Computed values

| Compound | Case | Theory | Remark | Result |
|---|---|---|---|---|
| gas-phase dissociative ionization e⁻ + As(iPr)Cl2 → AsCl2 + iPr⁺ + 2 e⁻ | - | ωB97M-V//ωB97X-D3(BJ) | not checked against measurements | thermochemical threshold energy at 0 K 9.74 eV |
| 2H-MoSe₂ (P63/mmc) with a substitutional P_Se density of 6.7×10²⁰ cm⁻³ (2.08% of the Se sublattice) | bulk layered crystal, periodic array of neutral dopants, at the undoped r2SCAN+rVV10 lattice, no spin-orbit coupling | LAK on r2SCAN+rVV10 geometries | the same calculation in HSE06 missed its lab check | calculated change in the band gap on doping (between the host-like band edges) -0.093 eV |
| reaction Mo((CH3)3CN)2* + O* → Mo(CH3C(CH2)(CH3)N)((CH3)3CN)* + OH* on Mo(111) | - | harmonic transition-state theory on RPBE//rev-vdW-DF2 | - | log10 of the forward rate constant in s⁻¹ (200 °C, per site at unit coverages) 4.2; log10 of the forward rate constant in s⁻¹ (300 °C, per site at unit coverages) 5.7; log10 of the forward rate constant in s⁻¹ (400 °C, per site at unit coverages) 6.7; log10 of the backward rate constant in s⁻¹ (300 °C, per site at unit coverages) 7.9 |
| amorphous ternary oxide containing gallium and zinc in a mole ratio of 5 to 1 | O atom (neighbours Ga at 1.80 Å (which has 4 O), Ga at 1.83 Å (3 O); 2.72 Å from the defect) at an O vacancy holding one H (charge 0; as H on metal; the missing O was bonded to 3 Ga; nearest metals Ga at 1.7 Å, Ga at 1.9 Å, Ga at 2.1 Å, Ga at 3.4 Å and Ga at 3.5 Å) | LAK on r2SCAN geometries | a learned potential made the glass; it may ionize in a larger cell; this form is never the stable one in HSE06 | net s spin on the atom (in its PAW sphere) 0.014 electrons; net p spin on the atom (in its PAW sphere) 0.076 electrons |